Simulation summary

PW6B95-D3(BJ)//ωB97X-D3(BJ) gives the reactant complex of the gas-phase reaction MoO2Br2 + HOSiH2OSiH2OH → MoO(OSiH2OSiH2OH)(OH)Br2 (singlet; second reactant: a molecular model of a pair of neighbouring silanols; surface modeled: silica) (remark: not checked against measurements) an enthalpy relative to the separated reactants at 298 K of -46.5 kJ mol⁻¹. PBE0-D3(BJ)//ωB97X-D3(BJ) predicts that the product complex of the gas-phase reaction Zr(N(CH3)2)4 + HOSiH2OSiH2OH → Zr(OSiH2OSiH2OH)(N(CH3)2)3 + HN(CH3)2 (singlet; second reactant: a molecular model of a pair of neighbouring silanols; surface modeled: silica) (remark: not checked against measurements) has an enthalpy relative to the separated reactants at 298 K of -192.6 kJ mol⁻¹. PBE0-D3(BJ)//ωB97X-D3(BJ) predicts that the reactant complex of the gas-phase ligand exchange TaF5 + SiH2I2 → TaF4I + SiH2FI (singlet) (remark: not checked against measurements) has an enthalpy relative to the separated reactants at 298 K of -24.4 kJ mol⁻¹. ωB97M-V//ωB97X-D3(BJ) predicts that the entrance-channel complex of the gas-phase MoO2F2 + N2H4 → MoO(NH2NH)(OH)F2 addition (singlet spin state) (remark: not checked against measurements) has an enthalpy relative to the separated reactants at 298 K of -96.1 kJ mol⁻¹.